r2SCAN predicts that a substitutional boron impurity at the carbon site (site 1 of 2) in Hf8C3N4 (space group C2/m, No. 12) (on 1 of 6 sublattice sites) has a density of states within about 0.4 eV of the Fermi level of 0.216 states/eV per atom.
LDA gives a 2D sheet of SiTe (space group Cmc21, No. 36) (3-layer-thick film) a cleavage energy of 0.26 J/m².